amorphous InGaZnO4, O atom (bonded to 3 In; 2.80 Å from the defect) at an O vacancy holding one H (charge +1; as H on metal; the missing O was bonded to 2 In and 1 Ga; nearest metals Ga at 1.9 Å, In at 2.1 Å, In at 2.7 Å, In at 3.5 Å and In at 3.6 Å)
functional: HSE06 on r2SCAN geometries
remark: such values missed their lab check; a learned potential made the glass
¹⁷O quadrupolar coupling constant C_Q: 5.56 MHz